Simulation summary

Ga₂Se₂Te in R3m
functional: PET-OMAD-S (machine-learned potential)
remark: doubtful: it includes the strain energy of another functional's geometry
ΔHf: -0.32 eV/atom

In₂SbBr in P6̄m2
functional: GGA-PBEsol
remark: doubtful: it includes the strain energy of another functional's geometry
ΔHf: -0.10 eV/atom